With HSE06 on r2SCAN geometries, we obtain for an O atom (bonded to 2 In, 1 Ga and 1 Zn at 1.81 to 2.37 Å) in amorphous InGaZnO4 (cooled at 270 K/ps) (defect-free, quenched sample 5) (remark: such values missed their lab check; a learned potential made the glass) a C_Q (e²qQ/h) of ¹⁷O of -4.94 MHz.